We ran SevenNet-l3i5 (machine-learned potential) on AuCuSn2 in Pnnm and found that its E_form is -0.09 eV per atom.
When PtNiAl₃ in P3m1, No. 156 is calculated with SevenNet-0 (machine-learned potential), the Hill shear modulus is 37.98 GPa, the Young's modulus (Voigt–Reuss–Hill average) is 104.3 GPa, the elastic stiffness constant C11 is 186.8 GPa, the elastic stiffness constant C12 is 114.3 GPa, the elastic stiffness constant C13 is 97.80 GPa and the elastic stiffness constant C33 is 239.2 GPa.